DFT results

| compound | space group | system | method | result |
|---|---|---|---|---|
| Cs3H2F | Cmmm | - | rSCAN | hole eff. mass (directional harmonic avg.) 0.683 m0 |
| triclinic PbCd2ZnSe4 | P1 | 58% unlike-species pairs, P1 ordering | DFT (r2SCAN) | hole eff. mass (directional harmonic avg.) 0.736 m0; relative energy taking the Cm atomic ordering with 46% unlike-species pairs as zero -9.622 meV atom⁻¹ |